With HSE06, we obtain for Hf on Ga's site next to Li on Ga's site in β-Ga2O3 (space group C2/m) (charge +1, spin 1, on the Ga site with 4 O at a mean 1.84 Å and the Ga site with 6 O at a mean 2.00 Å, about C1 symmetry) an integrated spin density summed over all Ga sites of -0.04 electrons, an integrated spin density summed over all Hf sites of 0.00 electrons, an integrated spin density summed over all Li sites of 0.00 electrons and an integrated spin density summed over all O sites of 2.04 electrons. Calculations on the Sn$_{Ga}$-Li$_{Ga}$ complex in α-GaN (charge 0, spin 1/2, about C1 symmetry) with DD-PBE0 on HSE06 geometries yield an integrated spin density summed over all Ga sites of -0.01 electrons, an integrated spin density summed over all Li sites of 0.02 electrons, an integrated spin density summed over all N sites of 0.99 electrons and an integrated spin density summed over all Sn sites of 0.00 electrons. Calculations on the W$_{In}$-Mg$_{Zn}$ complex in InGaZnO$_{4}$ (space group P2/m) (Ga and Zn ordered in rows, charge +1, spin 1, on the In site with 6 O at a mean 2.19 Å, about C1 symmetry) with HSE06 (remark: sensitive to the k-mesh) yield an integrated spin density summed over all Ga sites of 0.01 electrons, an integrated spin density summed over all In sites of 0.07 electrons, an integrated spin density summed over all Mg sites of 0.00 electrons, an integrated spin density summed over all O sites of 0.38 electrons, an integrated spin density summed over all W sites of 1.54 electrons and an integrated spin density summed over all Zn sites of 0.01 electrons.